r2SCAN predicts that a Ba2PSb2Sc2(100) slab [I4/mmm] (thickness t = 9.8 Å) has a work function of 2.45 eV.
PBEsol gives a (100) film of VTaC2 (about 13 Å thick) a lattice constant a of 3.043 Å, a lattice constant b of 6.063 Å, a mean distance to the nearest neighbour of 2.070 Å and a height between the outermost atoms of 10.91 Å.
MS-PBEl predicts that LuRhSn [P31m] has a density of states within about 0.4 eV of the Fermi level of 0.544 states/eV per atom.
r2SCAN gives a Ru2Y3Zn(101) slab [P4/mmm] (thickness t = 12.9 Å) a surface energy of 1.67 J/m2.